Calculations on Lu incorporated on the Hf sublattice neighboring interstitial F in monoclinic HfO2 with PBE0 (remark: the host may rearrange around Lu_Hf–F_i(-1); Lu_Hf–F_i can rearrange into a lower defect; the host may rearrange around F_i(0); F_i can rearrange into a lower defect) yield a complex binding energy ((Lu_Hf-F_i) (q = -1) from Lu_Hf (q = -1) + F_i (q = 0), positive means attraction) of 0.47 eV.